Computed values

crystal, case, theory, remark, result
"transfer of the cyclic CCHCHCHCH ligand from adsorbed Ru(cyclo[CCHCHCHCH])(C2H5)(CO)2 to the Ru(10-15) surface, giving Ru(C2H5)(CO)2* and cyclo[CCHCHCHCH]*", -, rev-vdW-DF2, this method puts whole depositions too far uphill, reaction energy (each species adsorbed separately) -0.71 eV
clean (110) facet of Mo, "reaction Hf(OtBu)4 → Hf(OtBu)3* + OtBu* (Hf(OtBu)4 = tetrakis(tert-butoxo)hafnium), surface cell area 1.54 nm²", r2SCAN+rVV10, not checked against measurements, "reaction energy (from the separated reactants to the adsorbed products, with the surface annealed) -3.85 eV"